RhCo$_5$Zr$_6$ [Cmmm, No. 65] / r2SCAN meta-GGA / EFG tensor eigenvalue V$_{zz}$ for Rh -0.97 ×10²¹ V/m² / asymmetry parameter η of the Rh EFG tensor 0.08
HfCo6Ga5 [Cmmm] / r2SCAN meta-GGA / EFG tensor eigenvalue V$_{zz}$ for Hf 1.52 ×10²¹ V/m² / asymmetry parameter η of the Hf EFG tensor 0.13 / Hf quadrupolar coupling constant C$_Q$ (absolute value) 124 MHz / highest Hf NQR frequency 26.5 MHz
Au4ZnAl2 [Pbam] / r2SCAN meta-GGA / EFG tensor eigenvalue V$_{zz}$ for Zn 5.74 ×10²¹ V/m² / asymmetry parameter η of the Zn EFG tensor 0.03 / Zn quadrupolar coupling constant C$_Q$ (absolute value) 16.9 MHz / highest Zn NQR frequency 5.08 MHz / EFG tensor eigenvalue V$_{zz}$ for Al -0.66 ×10²¹ V/m² / asymmetry parameter η of the Al EFG tensor 0.86
PtK$_2$Br$_6$ [C2/m, No. 12] / r2SCAN+rVV10 / EFG tensor eigenvalue V$_{zz}$ for K -0.42 ×10²¹ V/m² / asymmetry parameter η of the K EFG tensor 0.45 / K quadrupolar coupling constant C$_Q$ (absolute value) 0.610 MHz / highest K NQR frequency 0.315 MHz
Ir$_2$RuLa$_6$Cl$_3$ [C2/m, No. 12] / r2SCAN+rVV10 / EFG tensor eigenvalue V$_{zz}$ for Ru -7.53 ×10²¹ V/m² / asymmetry parameter η of the Ru EFG tensor 0.08 / Ru quadrupolar coupling constant C$_Q$ (absolute value) 83.7 MHz / highest Ru NQR frequency 25.1 MHz
Au$_4$SrTe [F-43m, No. 216] / r2SCAN meta-GGA / EFG tensor eigenvalue V$_{zz}$ for Sr 0.00 ×10²¹ V/m² / EFG tensor eigenvalue V$_{zz}$ for Te 0.00 ×10²¹ V/m²
UMn$_2$Na$_3$Se$_6$ [C2/m, No. 12] / r2SCAN meta-GGA / EFG tensor eigenvalue V$_{zz}$ for Mn 0.46 ×10²¹ V/m² / asymmetry parameter η of the Mn EFG tensor 0.14 / Mn quadrupolar coupling constant C$_Q$ (absolute value) 3.65 MHz / highest Mn NQR frequency 1.09 MHz
ScRhIn [Pnma] / r2SCAN meta-GGA / EFG tensor eigenvalue V$_{zz}$ for Sc 3.56 ×10²¹ V/m² / asymmetry parameter η of the Sc EFG tensor 0.03 / Sc quadrupolar coupling constant C$_Q$ (absolute value) 18.9 MHz / highest Sc NQR frequency 4.06 MHz / EFG tensor eigenvalue V$_{zz}$ for Rh -11.0 ×10²¹ V/m² / asymmetry parameter η of the Rh EFG tensor 0.53